hybrid DFT (HSE06) gives ZnMn$_{3}$Nb$_{2}$O$_{9}$ (P3c1) a largest magnitude of the magnetisation integrated over one Mn-centred atomic sphere of 4.22 μ_B.
hybrid DFT (HSE06) gives BaLuCo4O7 (Pna21) a largest magnitude of the magnetisation integrated over one Co-centred atomic sphere of 2.85 μ_B and a largest magnitude of the magnetisation integrated over one O-centred atomic sphere of 0.22 μ_B.
hybrid DFT (HSE06) predicts that UGeMoO6 (P42nm) has a largest magnitude of the magnetisation integrated over one Mo-centred atomic sphere of 1.67 μ_B and a largest magnitude of the magnetisation integrated over one U-centred atomic sphere of 0.99 μ_B.
hybrid DFT (HSE06) gives Ag$_{2}$PbInCl$_{8}$ (P2/m) a largest magnitude of the magnetisation integrated over one Ag-centred atomic sphere of 0.19 μ_B and a largest magnitude of the magnetisation integrated over one Cl-centred atomic sphere of 0.16 μ_B.
hybrid DFT (HSE06) predicts that Zn$_{2}$CoBr$_{6}$ (Ibam) has a largest magnitude of the magnetisation integrated over one Co-centred atomic sphere of 2.62 μ_B.
hybrid DFT (HSE06) predicts that TlBe$_{2}$VF$_{8}$ (R$\bar{3}$) has a largest magnitude of the magnetisation integrated over one V-centred atomic sphere of 1.56 μ_B.
hybrid DFT (HSE06) gives In$_{2}$GaVO$_{6}$ (R3) a largest magnitude of the magnetisation integrated over one V-centred atomic sphere of 1.54 μ_B.
hybrid DFT (HSE06) predicts that VS$_{4}$At (P$\bar{1}$) has a largest magnitude of the magnetisation integrated over one V-centred atomic sphere of 1.12 μ_B.